formula	space group	system	functional	remark	result
Fm-3m LaSe (100)/P41212 Ti5Si4 (001)	-	-	r2SCAN+rVV10	-	ideal work of separation (W_sep) 1.57 J/m²; d_min (film–substrate) 2.60 Å; contact potential difference -1.20 eV
Ni3P	I-4, No. 82	(001) facet, no spin	r2SCAN meta-GGA	-	workfunction 5.03 eV
Eu on ZnS(001)	-	-	r2SCAN meta-GGA	-	interfacial energy γ -5.93 J/m²
Im-3m Nb(100) on Fm-3m SrO(100)	-	-	r2SCAN+rVV10	this method failed a lab check: work of separation	ideal work of separation (W_sep) 1.41 J/m²
AlReHf2	Fm-3m, No. 225	-	r2SCAN meta-GGA	-	crystal density 13.14 g/cm^3; signed distance to the hull of all other phases (positive above) 74 meV per atom; E_coh 6.37 eV/atom; density of states at the Fermi level 0.33 per eV per atom
Fm-3m CaF2 (111) on top of Fm-3m LiF (100)	-	-	r2SCAN+rVV10 with HSE06 band edges	-	ΔE_v (CaF2 relative to LiF) -0.148 eV; ΔE_c (CaF2 relative to LiF) -2.50 eV
P63/mmc Dy (0001)/I41/amd YVO4 (100)	-	-	r2SCAN+rVV10	-	d_min (film–substrate) 2.24 Å; interface dipole Δ -1.09 eV
Pm-3m MgAu (100)/Fm-3m HfN (100)	-	-	r2SCAN+rVV10	-	ideal work of separation (W_sep) 2.14 J/m²; d_min (film–substrate) 2.70 Å; contact potential difference 2.60 eV
F-43m GaSb (100)/Pnnm In4Te3 (010)	-	-	r2SCAN+rVV10	-	ideal work of separation (W_sep) 0.538 J/m²; d_min (film–substrate) 2.60 Å; interface dipole Δ -0.222 eV
P63/mmc GaS (0001) on top of I41/amd YVO4 (100)	-	-	r2SCAN+rVV10 with HSE06 band edges	-	ΔE_v (GaS relative to YVO4) 2.46 eV; ΔE_c (GaS relative to YVO4) 0.285 eV
I222 Ag2BaSnSe4 (001)/Pmc21 ScAlN2 (110) [wurtzite (10-10)]	-	-	r2SCAN+rVV10	-	ideal work of separation (W_sep) 0.824 J/m²; d_min (film–substrate) 2.14 Å; interface dipole Δ 1.21 eV
Ga0.6875In0.3125As/In0.25Al0.6875Ga0.0625As, pseudomorphic on In0.25Al0.75As(001)	-	-	HSE06 + SOC	-	ΔE_c (In0.25Al0.6875Ga0.0625As relative to Ga0.6875In0.3125As) 0.732 eV; ΔE_v (Ga0.6875In0.3125As relative to In0.25Al0.6875Ga0.0625As) 0.387 eV; calculated bandgap of Ga0.6875In0.3125As 0.801 eV; calculated bandgap of In0.25Al0.6875Ga0.0625As 1.92 eV
P63/mmc BN (0001)/Pnma SrCO3 (100)	-	-	r2SCAN+rVV10	-	ideal work of separation (W_sep) 0.349 J/m²; d_min (film–substrate) 2.74 Å; interface dipole Δ -0.0990 eV
Fm-3m Ag(100) on Fm-3m K2Te(111), fit 3	-	-	r2SCAN+rVV10 with HSE06 band edges	this method failed a lab check: a barrier's change between two metals on one substrate	φ_Bn 0.616 eV; φ_Bp 2.17 eV
Pt3Au on top of amorphous HfSiO4	-	-	r2SCAN meta-GGA	a learned potential made the glass; this method failed a lab check: effective work function on HfO₂	eWF 5.43 eV
Ru6TiSi5	Cmmm, No. 65	-	r2SCAN+rVV10 with HSE06's edges	-	n-type Schottky barrier height on SrTiO3(001) (r2SCAN+rVV10 with HSE06 band edges) 0.83 eV; hole Schottky barrier in contact with SrTiO3(001) from r2SCAN+rVV10 using HSE06 band edges 2.52 eV